* OH⁻ attack on a SiH2(OH)-GeH3 cluster representing SiGe with Si–Ge bond rupture in aqueous medium, associative pathway, 3 additional explicit waters, etchant concentration 1 mol/L: ωB97M-V/SMD//B3LYP-D4 (remark: this method missed its lab check) electronic energy ΔE of the product complex referenced to the free reactants -152.8 kJ/mol
* free-standing (101) slab of polar orthorhombic (Pca21) ZrO2 with 8 cation layers, polar direction c, O → 2 F exchanges at a density of 1 per 37 Å² per surface, face signs follow the as-cut polarization: r2SCAN+rVV10 (remark: not checked against measurements; the film left that phase as it relaxed, and what it became depends on the search) cation interlayer relaxation Δd_7,8 vs. bulk (counted from the P+ surface) -18.1 %